Computed values

With r2SCAN, we obtain for hcp Ru(11-20) roughened by a compact island of about half a monolayer of its own atoms (80 Å² surface cell) (remark: not checked against measurements) a fraction of reflected electrons with conserved in-plane wavevector of 0.61 and a fraction of electron reflection that is interband of 0.47. Calculations on MnP-type NiSi(010) exposed to 7.9 oxygen atoms per nm², deposited randomly, post-deposition annealed (mean over 2 configurations, 114 Å² surface unit cell) with r2SCAN (remark: not checked against measurements) yield a fraction of reflected electrons with conserved in-plane wavevector of 0.42 and a fraction of electron reflection that is interband of 0.59.